DFT results

With r2SCAN, we obtain for Rb2Fe3IrAs4 (space group C222) (remark: doubtful) a heat of formation of -0.37 eV/atom.